First-principles data

compound & case & method & remark & vertical level above valence band of ZnO (charge +1 to +2) [eV] & relaxation energy after the vertical transition (charge +1 to +2) [eV] & mass-weighted displacement ΔQ between the charge states (+2/+1) [amu^½ Å] \\
\hline
oxygen vacancy (V_O) close to the interface of ZnO(11$\bar{2}$0) with amorphous Al$_2$O$_3$ & interface 1, 2.3 Å into ZnO, 4×Zn coordination & DFT-HSE06 & one site in one model; a metastable level; this method missed its lab check; includes rebonding & 1.09 & 1.41 & 7.6 \\